orthorhombic HfSi2 (Cmcm, orthorhombic), free-standing 1.82 nm thick (001) film, 10 atomic layers, 300 K, current along [100]; PBEsol + non-self-consistent spin-orbit coupling on rescaled r²SCAN geometries (remark: not checked against measurements); width-normalized ballistic conductance: 5.83 G₀/nm; G_ballistic/A: 0.250 ×10¹⁵ S/m²; ratio of ballistic conductance per cross-sectional area to that of the bulk: 0.677; conductivity relative to bulk at the same constant relaxation time: 0.465
ZnEt2 adsorbed on bare diamond(100), with symmetric dimers (2×1), coverage 0.99 per nm², intact; RPBE-D3//r²SCAN+rVV10 (remark: the same calculation in r2SCAN+rVV10 missed its lab check; at best metastable, as a reacted form is lower in r2SCAN+rVV10); adsorption energy E_ads (negative = exothermic): -0.90 eV
α-cristobalite SiO2(101) with 4.9 single silanols per nm², band of the O-H stretch of hydrogen-bonded OH bonded to Hf and Si (one mode per cell) at the reacting site before the step O-HfBr3* + H2S → O-HfBr2(SH)* + HBr (earlier: HfBr4 binds at O-H and loses Br as HBr), 1.6 nm² cell; rev-vdW-DF2 (remark: not checked against measurements); out-of-plane IR intensity per cell: 1.8 km/mol
gas-phase oxidative addition Ru(cod)(CO)2 + HCl → RuH(cod)Cl(CO)2, cod: 1,5-cyclooctadiene; r²SCAN-D4 on a saddle from the learned potential OrbMol-v2 (remark: not checked against measurements; DFT didn't confirm this saddle); saddle-point electronic energy relative to the reactant asymptote on the singlet PES (step 2 of 2): -22.7 kJ/mol
rutile (TiO2), missing Ti atom, net spin 2 μB at charge 0 and 1 μB at charge -1; HISS (remark: one charge is never the lowest (negative U); one vibration describes it poorly; depends on the cell's size; the host also self-traps holes; such barriers missed their lab check, and real ones can be far lower); classical activation energy for hole capture at charge -1, from the CC diagram: 0.00 eV; activation barrier for capture of a hole at charge -1, Marcus model: 0.00 eV
gaseous MoCp2Me, name: bis(cyclopentadienyl)(methyl)molybdenum; G0W0@ωB97X-D3(BJ)//ωB97X-D3(BJ) (remark: not checked against measurements); negative of the energy of occupied level 13 relative to vacuum, counted from the highest, degenerate levels grouped: 13.2 eV; negative of the energy of occupied level 14 relative to vacuum, counted from the highest, degenerate levels grouped: 13.6 eV; negative of the energy of occupied level 15 relative to vacuum, counted from the highest, degenerate levels grouped: 13.9 eV; negative of the energy of occupied level 16 relative to vacuum, counted from the highest, degenerate levels grouped: 14.1 eV; negative of the energy of occupied level 17 relative to vacuum, counted from the highest, degenerate levels grouped: 17.5 eV; negative of the energy of occupied level 18 relative to vacuum, counted from the highest, degenerate levels grouped: 18.0 eV
GaN, pair made of As on the N site and Mn on the Ga site, charge +2, spin 1, about C3v symmetry, nucleus: Ga with 4 N at 1.93 to 2.03 Å, 3.26 Å from the atom with the most spin, mean of 6 alike; r²SCAN on HSE06 geometries; e²qQ/h for ⁶⁹Ga: 25.7 MHz; N↑ − N↓ in the atom's Voronoi cell: 0.006 electrons
gaseous V(SH)4, name: tetrakis(sulfanyl)vanadium; binary-encounter-Bethe (BEB) theory on Hartree-Fock orbitals with an ωB97M-V threshold (remark: not checked against measurements; its ionization threshold is unsure); total ionisation cross section σ_ion for 10 eV electrons: 0.0497 Å²; total ionisation cross section σ_ion for 12 eV electrons: 0.785 Å²
adsorbed cyclo-C(CH2CH3)CH2CH2CHCH on the (100) surface of iridium; rev-vdW-DF2 (remark: this method missed its lab check); formation energy relative to CH4(g) and H2(g): 4.19 eV
4H-SiC, Pt on the Si site, 4H polytype, charge 0, spin 1, on the hexagonal site of Si, about Cs symmetry, nucleus: Si with 4 C at 1.85 to 1.89 Å, 3.13 Å from the atom with the most spin, mean of 2 alike; DFT-HSE06 (remark: the ground state is unsure; the isotropic part lacks core polarization); smallest-magnitude principal value of the ²⁹Si hyperfine tensor: -8.03 MHz; ²⁹Si principal hyperfine coupling constant (intermediate in magnitude): -8.29 MHz; ²⁹Si A-tensor eigenvalue of greatest magnitude: -10.3 MHz
Ni(CO)4 adsorbed on the Si-terminated NiSi2(111) surface pre-covered by 5.2 I nm⁻², 1.15 nm² cell; optB88-vdW//rev-vdW-DF2 (remark: the same calculation in rev-vdW-DF2 missed its lab check on clean surfaces); E_ads (negative if bound): -0.50 eV; E_ads − E_ads(clean surface), positive if weaker: -0.01 eV
monoclinic HfO2 (P21/c, monoclinic), pair made of Y on the Hf site and Zr on the Hf site, charge 0, spin 1/2, about C1 symmetry, nucleus: Zr with 7 O at 1.99 to 2.26 Å, part of the defect, 3.72 Å from the atom with the most spin; PBEsol on HSE06 geometries (remark: the isotropic part lacks core polarization); ⁹¹Zr dipolar hyperfine term T (A∥ = a_iso + 2T): -0.07 MHz